With r2SCAN, we obtain for Hf0.5Zr0.5O2:Ti (Pca2₁, Ti on 12.5% of cation sites) ((001) film, -2% biaxial strain, Hf14Zr14Ti4O64 SQS cell, single domain, axis 1 = long axis, axis 3 ∥ P (fluorite reference)) (remark: not checked against measurements) an elastic modulus C44 of 90 GPa, an elastic modulus C55 of 92 GPa and an elastic modulus C66 of 141 GPa. Calculations on the transition structure for forming Sn(CH2)(CH3)3 and CH4 from Sn(CH3)4 and CH3 by gas-phase abstraction (reaction path with spin multiplicity 2) with ωB97X-D3(BJ) yield a r(C–H) for the bond being broken of 1.32 angstrom, an order of the breaking carbon-hydrogen bond from Mayer analysis of 0.53, a bond-forming C···H distance of 1.37 angstrom and a MBO(C···H) for the bond being formed of 0.52. Calculations on V(O) in zircon-type ZrSiO4 (N↑ − N↓ equivalent to 0 μB at q = 0 and 1 μB at q = -1) with DD-r2SCAN yield a (0/1-) level relative to the valence band maximum of 6.53 eV and a (0/1-) level's depth below the conduction band minimum of 1.15 eV. With PBEsol on HSE06 geometries, we obtain for a Si dangling bond (backed by three Si, a centre of the Pb family) (charge -1; 0.8 Å into the Si from the interface; nearest its centre are Si at 0.0 Å, Si at 2.3 Å and Si at 2.4 Å) in a stack of Si(001)–SiO2 interface (remark: atoms' shifts narrowly missed their lab check; one small model of the interface) a change in initial-state Si 2p binding energy caused by the defect at one atom 0.0 Å from its centre of -1.12 eV, a change in initial-state Si 2p binding energy caused by the defect at one atom 2.3 Å from its centre of -0.50 eV, a defect-induced Si 2p XPS binding energy shift in the initial-state approximation for the one atom of the lower-valued of 2 types located 2.4 Å from the center of the defect of -0.63 eV, a defect-induced Si 2p XPS binding energy shift in the initial-state approximation for the one atom of the higher-valued of 2 types located 2.4 Å from the center of the defect of -0.53 eV, a change in initial-state O 1s binding energy caused by the defect at one atom 3.3 Å from its centre of -0.60 eV and a change in initial-state O 1s binding energy caused by the defect at one atom 3.4 Å from its centre of -0.57 eV. Calculations on an AB-type thermal ALD process for Ir on Ir(100) (A = Ir(cod)Cp, B = H2) (doses: 10 Pa for 2 s then 100 Pa for 10 s, with 5 s purges, cod: 1,5-cyclooctadiene) with a mean-field microkinetic model on r2SCAN+rVV10//rev-vdW-DF2 (worse than guessing on published processes) (remark: this model missed its lab check; the model has no sink for the precursor's carbon, so any that stays limits growth) yield a T_min of the ALD window (scan range 50–400 °C) of 275 °C. Calculations on a substitutional fluorine impurity (F_O) in an amorphous oxide of Ga and Zn in the atomic ratio 1:5 (O site, d(O–Zn) = 1.89, 1.94, 1.96, 2.19 Å in the pristine structure) with HSE06 (relaxed in HSE06) (remark: a learned potential made the glass; not checked against measurements; one site in one model) yield a Fermi level, counted upwards from the conduction band minimum, at which the ion takes two electrons and parts into a neutral O vacancy and a distant ion (charge +1) of 0.00 eV. With PBEsol, we obtain for migration of the lanthanum interstitial in θ-aluminium oxide (path: the lowest for long-range travel along one line, charge +3) (remark: a rival form or path lies close; not checked against measurements) a pressure derivative of the migration barrier, dE_m/dP of 7.2 Å³, a strain derivative of the migration barrier for biaxial strain in the (001) plane (tensile positive) of -106 meV/% and a slope of the hopping barrier versus tensile strain for uniaxial loading along [100] of -166 meV/%. Calculations on antipolar orthorhombic (Pbca) HfO2 with Al on 3.12% of the cation sites, Y on 3.12% of the cation sites and compensating vacancies on 1.56% of the O sites (stress-free, one quasi-random Hf30AlYO63 cell) with r2SCAN (remark: not checked against measurements) yield a minimum pseudocubic lattice parameter of 5.012 angstrom, an intermediate pseudo-cubic cell parameter of 5.073 angstrom and a largest pseudocubic lattice parameter of 5.224 angstrom. With HISS + one-dimensional multiphonon theory with HSE06 coupling, we obtain for a nearest-neighbor N(O)–Mg(Zn) pair in InGaZnO4 (indium gallium zinc oxide) (P2/m) (ordered cation arrangement, at the O site with 2 Ga and 2 Zn nearest neighbours, mean distance 2.03 Å, net magnetization 1 μB in charge state +2 and 0 μB in charge state +1, metastable structure in charge state +2) (remark: one charge is never the lowest (negative U); the pair isn't bound at some charges; from an extrapolated curve; such values missed their lab check badly, and real capture can be far faster) a hole-capture cross section of the +1 charge state at room temperature, direct multiphonon process of 5.8e-18 cm². With LDA, we obtain for polar orthorhombic (Pca21) ZrO2 with Ga on 12.5% of the cation sites and compensating vacancies on 3.12% of the O sites ((111) film at 0% biaxial strain, one quasi-random Zr28Ga4O62 cell) (remark: not checked against measurements; the polar phase is strongly distorted) a mean static k value at fixed strain of 36.4, a static relative permittivity ε_r along the film normal at constant strain of 41.1, a direction-averaged optical permittivity of 5.29, a static relative permittivity ε_r along the long axis a at constant strain of 21.3, a constant-strain static dielectric constant, b-axis component of 30.9 and a clamped static relative permittivity along the polar axis c of 57.1. Calculations on Pt(Ga) in GaAs (gallium(III) arsenide) (charge +1, spin 1, about Cs symmetry, nucleus: Ga with 4 As at 2.44 to 2.47 Å, 4.04 Å from the atom with the most spin, mean of 3 alike) with r2SCAN on HSE06 geometries (remark: the ground state is unsure; sensitive to the k-mesh; rough, as it's sensitive to the k-mesh; the isotropic part lacks core polarization; in a test radical the isotropic part was over 25% off the all-electron value) yield an isotropic hf interaction constant a of ⁶⁹Ga of 41.7 MHz and an anisotropic part (A∥ − a_iso)/2 of the ⁶⁹Ga hyperfine interaction of 3.63 MHz. With PBEsol ΔSCF on r2SCAN+rVV10 geometries, we obtain for a Cl atom (bonded to Si, and to Rh of the surface; one of 2 alike) of intact adsorbed SiMeCl3 on bare Rh(111) (coverage 1.01 per nm²) (remark: not checked against measurements; at best metastable, as a reacted form is lower) a core-level Cl 2p3/2 binding-energy shift (relative to Cl bonded to Si in gaseous SiMeCl3, after adding the adsorbate-free surface's work function) of -0.93 eV. Calculations on layered hexagonal (held flat) AlN with Hf on 6.25% of the cation sites and compensating vacancies on 2.08% of the cation sites (clamped to the wurtzite phase's (0001) plane at 0% biaxial strain, one quasi-random Al44Hf3N48 cell) with r2SCAN+rVV10 yield an effective coordination number of aluminum of 3.5, an average bond length of Al of 1.827 angstrom, an effective coordination number of hafnium of 4.4, an average bond length of Hf of 2.012 angstrom, an effective coordination number of nitrogen of 3.4 and an average bond length of N of 1.836 angstrom. Calculations on N on O's site next to N on O's site in Si2N2O (Cmc21) (in its lowest form at each charge) with DD-r2SCAN (remark: the supercell may bias an open shell's anisotropy; not checked against measurements) yield a formation energy shift per percent of tensile biaxial (001) strain, q = +1, at E_F = E_V of -133 meV/% and a dE_f/dε (uniaxial stress ∥ [100], tensile ε > 0, q = +1, E_F = E_VBM) of 26 meV/%. With r2SCAN+rVV10, we obtain for a C atom (bonded to 3 H and N; one of 6 alike) of intact adsorbed HfCp(NMe2)3 on bare (110)-oriented tantalum surface (coverage = 0.81/nm2) (remark: partly dissociated, with a bond stretched by over 18%) a d_min(C–H) of 1.09 angstrom, a d_max(C–H) of 1.10 angstrom, a length of the C–N bond of 1.47 angstrom and a vertical offset Δz from the highest non-H atom of the pre-adsorption surface of 3.3 angstrom. With r2SCAN on r2SCAN+rVV10 geometries, we obtain for an isolated slab with 5 metal-atom layers built from bulk Fm-3m ZrO2 in the (111) orientation (2 × (O → NH) per face per cell, cell area 45 Å²) (remark: not checked against measurements; the film left that phase as it relaxed, and what it became depends on the search) a surface excess energy per unit area, averaged over the top and bottom surfaces and referenced to the crystal and free NH3 and H2O at 0 K of 1.647 J/m^2 and an energy with respect to the bulk monoclinic (P21/c) phase and isolated NH3 and H2O molecules at 0 K of 627.2 meV per cation.